Calculations on rhombohedral Ni2IrSn4 in R-3m, rhombohedral with r²SCAN yield a plasma frequency ωp of 5.68 eV, a vF,rms of 7.93 ×10⁵ m/s, a figure of merit ρ0λ of 12.4 ×10⁻¹⁶ Ω m², a smallest intraband plasma frequency of 4.05 eV, a plasma frequency along the direction where it is highest of 6.34 eV and an electrical resistivity times electron mean free path (ρ·λ) for transport along the best axis of 10.1 ×10⁻¹⁶ Ω m².
With r²SCAN, we obtain for Sc4Ru2PtSn in R-3m an E_form of -0.79 eV atom⁻¹.